Simulation summary

Within RPBE//r2SCAN+rVV10, the reaction Y-O-H* + ZrCl4 → Y-O-ZrCl3* + HCl (next cycle's ligand exchange; following O-H* + YCp3 → O-Y(C5H5)2* + CpH and then O-Y(C5H5)2* + H2O → O-Y(C5H5)(OH)* + CpH and then O-Y(C5H5)(OH)* + H2O → O-Y(OH)2* + CpH; the grafted Y is bonded to three O and one OH of the surface) on α-cristobalite SiO2(101) at a hydroxyl coverage of 4.9 nm⁻² (one OH per silanol Si) (1.63 nm² supercell) (remark: not checked against measurements; a surface group had already gained or lost an atom, unlike in the equation; the starting fragment isn't quite the equation's) is found to have a reaction energy (from the separated reactants to the separated products) of 0.01 eV, a reaction energy (from the separated reactants to the separated products, at the best site found) of -0.38 eV, a reaction energy (from the separated reactants to the adsorbed products, before desorption) of -0.18 eV and a desorption energy of the gaseous product of 0.19 eV.

A Ga atom (neighbours O at 1.81, 1.89 and 1.90 Å; H at 1.62 Å; nearest metal Zn at 3.05 Å; 1.62 Å from the defect) at an O vacancy holding one H (charge +1; as H on metal; the missing O was bonded to 2 Ga and 1 Zn; nearest metals Ga at 1.8 Å, Zn at 2.1 Å, Ga at 2.8 Å, Zn at 2.9 Å and Ga at 3.2 Å) in amorphous Ga-Zn oxide (Ga:Zn = 1:1) was studied in HSE06 ΔSCF on r2SCAN geometries (remark: not checked against measurements; a learned potential made the glass; without the cell's charged background, about 0.2 eV higher per unit of positive charge), where its core-level Ga 2p binding-energy shift (relative to its element's mean in the defect-free film) equals 0.40 eV.

Germanium hopping between interstitial positions in monoclinic ZrO2 (#14) (path: the lowest for long-range travel within one plane, charge 0) was studied in HSE06 (remark: a rival form or path lies close; not checked against measurements), where its migration volume (positive if pressure raises the barrier) equals 9.7 Å³, its slope of the migration barrier with tensile biaxial strain in the (001) plane equals 196 meV/% and its slope of the migration barrier with tensile strain under uniaxial stress along [100] equals -4 meV/%.

An ordered alloy with Ir substituting for 1 of 8 Ti atoms in TiN (#225) (neutral Ti7IrN8 cell of symmetry Fm-3m, in tension along [100], other stresses relaxed) was studied in r²SCAN, where its transverse strain (perpendicular to the load and to [010], at 1% tensile strain) equals -0.3 %, its transverse strain (perpendicular to the load and to [010], at 1.75% tensile strain) equals -0.5 %, its transverse strain (perpendicular to the load and to [010], at 2.5% tensile strain) equals -0.8 %, its transverse strain (perpendicular to the load and to [010], at 5% tensile strain) equals -1.4 %, its transverse strain (perpendicular to the load and to [010], at 7.5% tensile strain) equals -2.0 % and its transverse strain (perpendicular to the load and to [010], at 10% tensile strain) equals -2.4 %.

A nitrogen dopant on an oxygen site neighboring an oxygen monovacancy in ZrSiO4 (#141) (charge +2, spin 1/2, about Cs symmetry, nucleus: Zr with 6 O at 2.05 to 2.33 Å and 1 N at 2.23 Å, 2.23 Å from the atom with the most spin) was studied in PBEsol on HSE06 geometries (remark: the isotropic part lacks core polarization), where its axial ⁹¹Zr hyperfine coupling b (A∥ = a + 2b) equals 0.88 MHz.

The ligand transfer F* + Hacac → acac* + HF, which hands acac to a top Ga atom (originally bonded to 5 F) on amorphous GaF3 (1.39 nm² cell) was studied in HSE06-D3(BJ)//r2SCAN+rVV10 (remark: not checked against measurements; one site of one small amorphous model; other bonds change too), where its reaction energy (from the separated reactants to the adsorbed products, before desorption) equals -1.04 eV.

An isolated 0.62 nm thick (110) slab of CoSi (#198) (Si-terminated 12-layer film, both faces cut 0.58 Å above the next Co/Si layer, one-sided ordered O adsorption of 3.7 atoms/nm² on the top) was studied in RPBE on rescaled r2SCAN geometries (remark: not checked against measurements), where its adsorption energy per O atom (against ½ O2, negative if bound, without zero-point energy) equals -2.80 eV.

subsurface O interstitial in Pt(111) (adsorbate density 10.6 O nm⁻² (5/cell), lowest-energy subsurface position of the weakest-bound atom for depths down to 2.15 Å, remaining adsorbates on the surface) was studied in BEEF-vdW on rescaled rev-vdW-DF2 geometries (remark: the same calculation in rev-vdW-DF2 missed its lab check on pure metals; the layer reconstructs the surface, and other reconstructions may be lower), where its energy relative to O on the surface equals 0.77 eV.

The removal of one surface atom as GeF(g) on Ge(100)-(2×1), with one Cl on each dimer atom, after replacing 3.1 Cl per nm² by F (1.28 nm² cell) was studied in r2SCAN+rVV10 (remark: not checked against measurements; an upper bound), where its removal energy (at the easiest site found, with any ligands taken from the surface) equals 4.46 eV.

Within DD-r2SCAN, an osmium dopant on a gallium site in GaN (lowest-energy structure taken separately for each charge) (remark: not checked against measurements) is found to have a transition level above valence band (+2/+1) of 1.22 eV, a pressure coefficient of the transition level's height above the valence band (+2/+1) of -8 meV/GPa and a pressure coefficient of the transition level's depth below the conduction band (+2/+1) of 45 meV/GPa.

C2H2 on Co/Si-terminated CoSi2(110) was studied in detailed balance with unit sticking on RPBE//rev-vdW-DF2 (remark: the same calculation in rev-vdW-DF2 missed its lab check on binding energies), where its log10 of the desorption rate constant in s⁻¹ (200 °C) equals -3.3, its log10 of the desorption rate constant in s⁻¹ (300 °C) equals 0.3 and its log10 of the desorption rate constant in s⁻¹ (400 °C) equals 2.8.

Within r2SCAN-D4/SMD//B3LYP-D4, the aqueous cleavage of the Mo-O bond of MoO2(OH)-OMoO2OH (a cluster model of MoO3) by HF (3 further explicit waters, etchant at 1 mol/L, a path on which the metal first binds the new group) (remark: this method missed its lab check; includes the metal's uptake of water; the metal may hold too few waters; forms with a further bridge, which can be much lower, were left out) is found to have a Gibbs energy of the reactant complex relative to the separated reactants (25 °C) of 6.4 kJ/mol, a Gibbs energy of the first transition state relative to the separated reactants (Mo-F forms and H transfer, 25 °C) of 19.5 kJ/mol, a Gibbs energy of the second transition state relative to the separated reactants (Mo-O breaks and H transfer, 25 °C) of -1.7 kJ/mol and a Gibbs energy of the product complex relative to the separated reactants (25 °C) of -0.6 kJ/mol.

An O atom (bonded to 1 In and 3 Zn; 3.58 Å from the defect) at an O vacancy with one H 3.7 Å away (charge +1; as H on metal; the missing O was bonded to 3 In and 2 Zn; the metals nearest to the vacant site are Zn at 2.2 Å, In at 2.2 Å, In at 2.3 Å, In at 2.5 Å and Zn at 2.5 Å) in amorphous In-Ga-Zn oxide (In:Ga:Zn = 2:1:3) was studied in HSE06 on r2SCAN geometries (remark: such values missed their lab check; a learned potential made the glass), where its quadrupole coupling C_Q of ¹⁷O equals 3.18 MHz.

Within LAK ΔSCF on r2SCAN geometries, a Ga atom (neighbours O at 1.86, 1.87 and 1.88 Å; H at 1.62 Å; nearest metal Ga at 3.03 Å; 1.62 Å from the defect) at an O vacancy holding two H (charge +2; as one H on metal and a hydroxyl; the missing O was bonded to 3 Ga; nearest metals Ga at 1.7 Å, Ga at 2.1 Å, Ga at 2.9 Å, Ga at 3.3 Å and Ga at 3.4 Å) in amorphous Ga2O3 (remark: not checked against measurements; a learned potential made the glass; without the cell's charged background, about 0.2 eV higher per unit of positive charge) is found to have a core-level Ga 2p binding-energy shift (relative to its element's mean in the defect-free film) of 0.53 eV.

Within ωB97M-V//r2SCAN+rVV10, W(NtBu)2(NMe2)2 adsorbed on bare MgO(100) (associative (non-dissociative) adsorption at 0.57 nm⁻²) (remark: not checked against measurements) is found to have an adsorption energy (negative if bound) of -1.93 eV.

an SnS-type monolayer of Pb2STe (Pb and S above, Pb and Te below) (in a form with no polar shift, on the polar form's lattice) was studied in HSE06 on r2SCAN+rVV10 geometries (remark: not checked against measurements), where its energy relative to the polar form equals 90.23 meV per 4-atom cell.

A hydroxyl's O at interstitial H (charge +1) in amorphous mixed oxide of indium, gallium and zinc in the atomic proportions 1:1:2 was studied in LAK with a full core hole on r2SCAN geometries (remark: such values missed their lab check; a learned potential made the glass; some sites include a lasting rearrangement of the glass), where its shift of the onset of the O K-edge absorption (relative to the same atom without the defect, mean over the 4 sites where it's bonded to 1 Ga and 1 Zn) equals 1.94 eV, its shift of the onset of the O K-edge absorption (relative to the same atom without the defect, mean over the 7 sites where it's bonded to 2 In and 1 Zn) equals 1.90 eV, its shift of the onset of the O K-edge absorption (relative to the same atom without the defect, mean over the 3 sites where it's bonded to 1 In and 1 Ga) equals 2.07 eV, its shift of the onset of the O K-edge absorption (relative to the same atom without the defect, mean over the 3 sites where it's bonded to 1 In, 1 Ga and 1 Zn) equals 2.17 eV, its shift of the onset of the O K-edge absorption (relative to the same atom without the defect, mean over the 9 sites where it's bonded to 1 In and 2 Zn) equals 2.01 eV and its shift of the onset of the O K-edge absorption (relative to the same atom without the defect, mean over the 3 sites where it's bonded to 3 Zn) equals 1.53 eV.

Within HSE06, a germanium dopant on an aluminum site neighboring a sulfur dopant on a nitrogen site in AlN (charge -1, spin 1/2, about Cs symmetry, nucleus: Al with 4 N at 1.86 to 1.91 Å, 3.18 Å from the atom with the most spin, mean of 2 alike) (remark: the isotropic part lacks core polarization) is found to have a principal ²⁷Al hyperfine value (smallest in size) of 7.52 MHz, a principal ²⁷Al hyperfine value (middle in size) of 8.09 MHz and a principal ²⁷Al hyperfine value (largest in size) of 9.27 MHz.

Within HSE06-D3(BJ)//r2SCAN+rVV10, the reaction Cu(tfac)* + Cl* + Htfac(g) → Cu(tfac)2* + HCl(g) (tfac = trifluoroacetylacetonate) at a top Cu atom (originally bonded to 4 Cl) on (001) CuCl2 (1.67 nm² surface cell) (remark: not checked against measurements; a lower magnetic state may exist; a state is an ion pair, not a neutral adsorbed molecule; its electronic state is in doubt) is found to have a reaction energy of the ligand's uptake of 1.09 eV.

A Zn atom (bonded to 3 O; to 4 O without the defect; 1.83 Å from the defect) at an O vacancy (charge 0; the missing O was bonded to 1 Ga and 3 Zn; nearest metals Zn at 1.4 Å, Zn at 1.8 Å, Zn at 1.9 Å, Ga at 3.0 Å and Zn at 3.4 Å) in Ga-Zn-O in the amorphous phase (Ga:Zn at. ratio 1:5) was studied in HSE06 on r2SCAN geometries (remark: such values missed their lab check; a learned potential made the glass; includes a lasting rearrangement of the glass), where its quadrupole coupling C_Q of ⁶⁷Zn equals 23.7 MHz.

the reactant complex of the gas-phase oxidative addition Rh(EtCp) + CH3CH2I → Rh(C2H5)(EtCp)I (triplet) was studied in r2SCAN-D4//ωB97X-D3(BJ) (remark: not checked against measurements), where its enthalpy at 298 K relative to the separated reactants equals -119.4 kJ/mol.

An O atom (neighbours Ga at 1.84 Å (which has 3 O), Ga at 2.11 Å (4 O), Ga at 2.16 Å (6 O), Ga at 2.19 Å (5 O); 2.23 Å from the defect) at an O vacancy holding one H (charge -1; as H on metal; the missing O was bonded to 1 In and 3 Ga; nearest metals Ga at 1.8 Å, Ga at 2.0 Å, In at 2.5 Å, Ga at 2.5 Å and Ga at 3.1 Å) in amorphous In-Ga-Zn oxide (In:Ga:Zn = 1:4:1) was studied in r²SCAN (remark: not checked against measurements; a learned potential made the glass; metals trap two of the electrons, and in HSE06 such forms are almost never as stable as charge +1; without the cell's charged background, about 0.2 eV higher per unit of positive charge; with the core hole its sign may differ), where its initial-state O 1s binding-energy shift (relative to its element's mean in the defect-free film) equals -0.28 eV and its initial-state O 1s binding-energy shift (relative to the same atom without the defect) equals -0.79 eV.

boundary diffusion of B in hcp Ru along the (10-13)[1-210] symmetric tilt boundary was studied in RPBE (remark: the same calculation in r2SCAN missed its lab check), where its activation energy including any defect formation (along [1-210]) equals 2.15 eV, its activation energy including any defect formation (along [30-3-2]) equals 3.23 eV, its activation energy in the easiest direction minus the bulk's equals 0.48 eV and its activation energy in the easiest direction minus the bulk's, plus the segregation energy equals -1.33 eV.

P(CH3)2* dissociating to PCH3* + CH3* on Al/Cu-terminated θ-CuAl2 (101) was studied in RPBE//rev-vdW-DF2 (remark: the surface itself rearranges), where its activation barrier from the adsorbed reactant equals 1.62 eV.